r²SCAN predicts that Sc2MnH6 (Fm-3m, No. 225) has a bulk modulus of 109 GPa.